Simulation summary

With ωB97M-V/SMD//B3LYP-D4 with 12 explicit outer waters and a learned potential's vibrations, we obtain for the aqueous conversion of [Co(SO3)(H2O)5] (octahedral, quartet, ligand bound by 1 O) to [Co(SO3)(H2O)4] (octahedral, quartet, ligand bound by 2 O) (balanced by liquid water; ligand, in any protonation state: sulfite) (remark: not checked against measurements; unsure by about 10 kJ/mol) a standard Gibbs energy difference (products − reactants) at 25 °C of 3.0 kJ/mol.